Calculated properties

At the r2SCAN meta-GGA level, Al3NAs2 (space group P3m1) shows an atomic volume of 18.3 Å^3/atom.
At the HSE06+D3(BJ) level, Ge3Cl8 (space group F-43c, No. 219) shows an atomic volume of 29.5 Å^3/atom.